First-principles data

formula & space group & theory & result \\
\hline
PbPuO4 & Pbcm & r2SCAN+U & site-projected magnetic moment of Pu 1.87 μ_B \\
Hf3AgC & Cmcm & DFT (r2SCAN) & volume-normalised absorption cross-section of a small spherical particle in water over 400–700 nm 21 μm²/μm³; volume-normalised absorption cross-section of a small spherical particle in water over 700–1350 nm 5.5 μm²/μm³ \\